NH2 adlayer on Si-terminated CoSi2(111), surface cell area 1.12 nm²
functional: RPBE//rev-vdW-DF2
remark: not checked against measurements; the surface itself rearranges
ΔEf per adsorbate at 9.9 nm^-2 vs. NH3(g) and H2(g), mean: -0.14 eV
ΔEf per adsorbate at 11.7 nm^-2 vs. NH3(g) and H2(g), mean: -0.05 eV
ΔEf per adsorbate at 12.6 nm^-2 vs. NH3(g) and H2(g), mean: 0.08 eV
ΔEf per adsorbate at 16.1 nm^-2 vs. NH3(g) and H2(g), mean: 0.59 eV

Pca2_1 HfO2 (001) slab in vacuum (4 cation layers), polar along c, added OH⁻/H⁺ ion pairs at 1 per 26 Å² cell, anion on the positive face and cation on the negative
functional: r2SCAN+rVV10
remark: not checked against measurements
average M–O_2c bond length on the positive polar face: 1.99 angstrom
avg. Bader charge of O (CN = 2, +P surface): -1.28 e
average M–O_4c bond length on the positive polar face: 2.20 angstrom
avg. Bader charge of O (CN = 4, +P surface): -1.36 e
mean metal–OH distance for OH bonded to 2 metal atoms at the positive polar face: 2.23 angstrom
⟨q_Bader⟩ for OH coordinated by 2 cations on the positive polar face: -0.70 e